Computed values

KNbS2 (space group P63/mmc), start: r²SCAN by G0W0 from r2SCAN -> least direct gap by G0W0 from r2SCAN 1.79 eV, excess of the least direct gap over the band gap by G0W0 from r2SCAN 0.42 eV
V4AlGeC2 (space group P-6m2, #187) by DFT (r2SCAN) -> formation energy -0.56 eV/atom
AlB2 (space group P6/mmm, #191) by time-dependent r2SCAN -> main peak of electron energy loss by TDDFT 22.5 eV
In3Se4 (space group R-3m, #166) by DFT-PBEsol -> ratio of the highest to the lowest resistivity by direction 4.53, phonon-limited resistivity at 300 K along the best direction 40.34 μΩ cm, resistivity at 300 K of a square wire 8 nm wide 64.8 μΩ cm
Ho3O4Cl (space group R-3m) by r2SCAN+D4 (remark: 4f moments left out) -> net magnetic moment 0.00 μB/atom
(NO2)H4F5 (space group C2, #5) by hybrid DFT (HSE06) -> theoretical band gap 5.59 eV
LiLuS2 (space group R-3m, #166) by DFT (r2SCAN) -> volume 19.4 Å³/atom
CuGa5Ti2O12 (space group Pbam, #55) by DFT (r2SCAN) -> density 5.30 g/cm³, energy above competing phases 31 meV/atom, cohesive energy 5.39 eV/atom
Sc2Tc (space group I4/mmm, #139) by PBEsol with the coupling to phonons -> Sommerfeld coefficient γ 14.33 mJ/(mol K²)
ThOS (space group P4/nmm, #129) by DFT (r2SCAN) -> electronic permittivity 6.71
KHTe (space group Amm2) by r2SCAN+rVV10 -> density 3.10 g/cm³, energy above competing phases 90 meV/atom, cohesive energy 2.51 eV/atom
ZrNiAl (space group P-62m, #189) by DFT (r2SCAN) -> density 6.18 g/cm³, energy above competing phases -60 meV/atom, cohesive energy 5.32 eV/atom, states at Fermi level 0.34 per eV per atom
Zr2Ni2GaSb (space group P-4m2) by hybrid DFT (HSE06) -> theoretical least direct gap 0.30 eV
K2PtTe (space group Cmcm, #63) by DFT (r2SCAN) -> electronic permittivity 10.06
TbAgTe2 (space group P2_12_12_1, #19) by hybrid DFT (HSE06) (remark: 4f levels left out) -> theoretical least direct gap 1.25 eV
Sr2PdGa3 (space group P-6m2, #187), wavelength: 633, thickness: 10 by DFT-PBEsol -> chroma C* 11, share of sunlight that a flat surface absorbs 42 %, transmittance of daylight through a film 10 nm thick 32 %, width of the hyperbolic range of photon energy 0.00 eV, contrast of the reflectance between polarisations at 633 nm 21 points, mean absorption of a small sphere in water from 400 to 700 nm 25.3 μm² per μm³